First-principles data

orthorhombic Th<sub>2</sub>Tl<sub>2</sub>Au<sub>2</sub>Se<sub>5</sub>S in Amm2, No. 38 by hybrid DFT (HSE06) (remark: doubtful: it includes the strain energy of another functional's geometry) -> excess enthalpy over a mechanical mixture of Cmcm ThTlAuSe<sub>3</sub> and Cmcm ThTlAuS<sub>3</sub> 0.165 meV per atom